DFT results

SrZn2Al5(010) surface (Immm, no. 71), film thickness 18.3 Å | r2SCAN | calculated electronic band gap 0.0 eV
ZrTi2Pt3Si3 (P3m1, no. 156) | HSE12s | calculated electronic band gap 1.6 eV